DFT results

GaAs, complex of O substituting for As and S substituting for As, charge +1, spin 1/2, about Cs symmetry, nucleus: As with 4 Ga at 2.43 to 2.46 Å, 6.19 Å from the atom with the most spin / r²SCAN on HSE06 geometries (remark: this charge is never the stable one; the isotropic part lacks core polarization; in a test radical the isotropic part was over 25% off the all-electron value) / ⁷⁵As isotropic hfcc: 17.4 MHz / axial component T of the As-75 hyperfine tensor (A∥ = a_iso + 2T): 4.82 MHz